DFT results

Task: estimate the r2SCAN+rVV10 result for the (11-20) surface of Ge8Te7Se in R3m (top layer a half layer of Ge2Te4, then Ge).
Answer: specific surface energy 0.5 J/m2

Task: estimate the r2SCAN with HSE06 band edges result for an O(i) center in hexagonal Dy2O3 (in the growth limit that most favours this defect).
Answer: formation energy (EF = Eg/2) 0.91 eV

Q: What does DD-RSH-CAM give for a N(Si) center in Ca3SiO in Imma?
A: The (0/1+) level relative to the valence band maximum is 0.39 eV and the (0/1+) level's depth below the conduction band minimum is 0.11 eV.

Q: What does r2SCAN with HSE06 band edges give for Mg on Cu's site in LaCuS2 in P21/c (in the growth that favours it most) (remark: further charges may be stable)?
A: The formation energy (EF = Eg/2) is 1.02 eV.

Task: estimate the DFT-HSE06 result for the (010) surface of NaGe3P3 in Pmc2_1 (top layer NaP, then Ge, from the bulk band edges).
Answer: IP 4.9 eV

Task: estimate the DFT-r2SCAN result for the (001) surface of BiGaO3 in Pcca (ending in half a plane of O over Ga, from the bulk band edges).
Answer: E_vac − E_CBM 4.2 eV

Task: estimate the r2SCAN with HSE06 band edges result for a V(O) center in Y4Hf3O12 in P-1 (site multiplicity 2, Wyckoff letter i, coordinates 0.33, 0.42, 0.53) (remark: further charges may be stable).
Answer: no. of unpaired e⁻ (charge +2) 0.00, no. of unpaired e⁻ (charge +1) 1 and no. of unpaired e⁻ (charge 0) 0.00

Task: estimate the r2SCAN with HSE06 band edges result for a H(i) center in Sr2Sc2(B2O5)(BO3)2 in P-1 (in the growth limit that most favours this defect).
Answer: ΔEf(q = +1) with the Fermi energy at the VBM -2.11 eV and ΔEf(q = -1) with the Fermi energy at the VBM 5.31 eV

Q: What does DFT-r2SCAN give for the (111) surface of Y6In2N in Fm-3m (top layer Y3In, then N)?
A: The mean in-plane tensile surface stress is 0.8 N/m.

Q: What does r2SCAN+rVV10 give for the (001) surface of Mg(NH3)(H5BN)2 in P2_1/c (top layer N (out of NH), then a half layer of H, H (out of NH) and HB)?
A: The ESS − EV (filled surface states) is 2.03 eV, the onset of empty surface states below the bulk CB edge is 0.23 eV and the mean in-plane tensile surface stress is 0.1 N/m.

Task: estimate the r2SCAN with HSE06 band edges result for a V(O) center in CaMgSi2O6 in C2/c (Wyckoff site 8f, x = 0.13, y = 0.1, z = 0.69) (remark: further charges may be stable).
Answer: (0/2+) level relative to the valence band maximum 3.68 eV and (0/2+) level's depth below the conduction band minimum 2.83 eV

Task: estimate the DFT-HSE06 result for a V(Lu) center in scheelite LuNbO4 in I4_1/a.
Answer: (3-/1-) level relative to the valence band maximum 1.37 eV and (3-/1-) level's depth below the conduction band minimum 3.98 eV

Q: What does DFT-HSE06 give for In vacancy in YInO3 in P63cm?
A: The (2-/1-) level relative to the valence band maximum is 1.74 eV, the (2-/1-) level's depth below the conduction band minimum is 1.85 eV, the (3-/2-) level relative to the valence band maximum is 2.04 eV and the (3-/2-) level's depth below the conduction band minimum is 1.55 eV.

Task: estimate the DFT-HSE06 result for the (La(Hf) + La(Hf)) complex in baddeleyite-type HfO2 (remark: the host may rearrange around La_Hf–La_Hf(+1); a lower state of La_Hf–La_Hf(+1) may be missing; shallow levels aren't counted).
Answer: q_max (most positive stable charge) 1 e

Task: estimate the DFT-HSE06 result for the (Cl(C) + P(Si)) complex in 4H-SiC (remark: Cl_C–P_Si(+4) may not be converged).
Answer: (3+/4+) level relative to the valence band maximum 0.15 eV and (3+/4+) level's depth below the conduction band minimum 2.99 eV

Q: What does DFT-r2SCAN give for Mg2Pt5Ga in Pbam?
A: The shortest Pt–Ga distance is 2.59 Å and the shortest Mg–Pt distance is 2.70 Å.